Computed values

BaIrPb (P4/nmm, no. 129) | PET-MAD-S 1.6 (machine-learned potential) | polycrystalline shear modulus in the Voigt-Reuss-Hill approximation: 13.08 GPa | Hill Young's modulus E<sub>H</sub>: 34.33 GPa | single-crystal elastic constant C11: 71.63 GPa | single-crystal elastic constant C12: 10.62 GPa | single-crystal elastic constant C13: 20.45 GPa | single-crystal elastic constant C33: 37.16 GPa
ordered In<sub>0.4</sub>Ga<sub>0.4</sub>Al<sub>0.2</sub>Sb (C222, no. 21) | PET-OMat-S+D3(BJ) (machine-learned potential) | polycrystalline shear modulus in the Voigt-Reuss-Hill approximation: 22.90 GPa | Hill Young's modulus E<sub>H</sub>: 59.00 GPa | ω<sub>max</sub>(Γ) of the simulation cell: 313.1 cm^-1 | energy relative to the ordered I-4m2 structure: -0.902 meV/atom | Poisson's ratio (Voigt–Reuss–Hill average): 0.288 | H<sub>V</sub> (empirical estimate): 3.457 GPa